Simulation summary

| Formula | Space group | Case | Theory | Remark | Result |
|---|---|---|---|---|---|
| ordered Ba0.5Sr2.5InGaSn2 | C2 | - | MS0 | doubtful: it includes the strain energy of another functional's geometry | formation energy -0.63 eV/atom |
| Pt5Ni4Cu | P4/mmm | - | MACE-MPA-0 (machine-learned potential) | without LO-TO splitting | highest zone-center phonon frequency 229 cm-1 |
| TiSn3S6Se2 | R-3m | - | vdW-DF2 | - | calculated widest gap near the Fermi level 0.272 eV; calculated gap between filled and empty levels 0.272 eV |
| GeSi6C6Sn | Cm | neutral C vacancy (site 4 of 6), 28-atom cell | HSE06 | - | density of states within about 0.4 eV of the Fermi level 0.075 states/eV per atom |
| ordered Zn0.5Hg1.5V2O7 | C2 | - | r²SCAN | doubtful: the cell and its end members may not have kept one structure | energy of mixing from Zn2V2O7 and Hg2V2O7 in the C2/m structure 4.450 meV/atom |
| Ni-Au compound NiAu2 | - | (001) surface slab, about 13 Å thick, with Cu for the outermost Au | GGA-PBEsol | - | work function 4.65 eV |
| Ti2Mo5 | R-3m | Pb substituting for Mo (site 2 of 3), 1 in 20 | vdW-DF-cx | doubtful: it includes the strain energy of another functional's geometry | substitution energy 1.99 eV |
| CdI2-type tin diselenide | - | silicon replacing selenium, 1 in 18 | PET-OMAD-S (machine-learned potential) | doubtful: it includes the strain energy of another functional's geometry | substitution energy 1.77 eV |
| Ni-Ag-Al compound Ni2AgAl3 | P4/mmm | (110) surface plane, 4.1 Å film | GGA-PBEsol | - | surface energy 1.53 J/m2 |
| wurtzite CdSe | P63mc | (10-10) surface, 14.9 Å film | r²SCAN | - | mean distance to the nearest neighbour 2.619 Å; distance between the film's outermost nuclei 13.03 Å; shortest distance between two atoms 2.536 Å |
| V3AgS6 | R-3 | (11-20) surface, 8.2 Å film | HSE06 | doubtful | calculated smallest direct gap 0.385 eV |
| scandium zirconium oxide Sc2Zr2O7 | C2/m | (110) surface plane, 10.6 Å film | r²SCAN | - | electron affinity 2.66 eV |
| Y-Pt-Zn compound Y5PtZn4 | P4/mmm | (110) surface plane, 7.5 Å film | GGA-PBEsol | - | work function 3.56 eV |
| gadolinium cobalt boride GdCo2B2 | I4/mmm | (101) surface plane, 9.9 Å film | PBEsol+U | doubtful: it includes the strain energy of another functional's geometry | surface energy 2.70 J/m2 |
| cesium antimonide Cs2Sb | Pnma | (110) surface plane, 8.8 Å film | r²SCAN | - | electron affinity 1.25 eV |
| YNiAl2 | Cmmm | - | TASK | - | density of states within about 0.2 eV of the Fermi level 0.507 states/eV per atom |